DFT results

With DFT-PBE, we obtain for monoclinic SnGeSc2Te5 (Cm, #8) an average distance between Ge and its 6 nearest neighbours of 3.039 Å and an average distance between Sn and its 6 nearest neighbours of 3.115 Å.